Simulation summary

crystal, space group, functional, "E_form(RPA) of the compound, normalized to one Sr atom [eV]"
Sr2Sb, I4/mmm, derived from the RPA on formation and cohesion (on PBEsol's orbitals), -1.47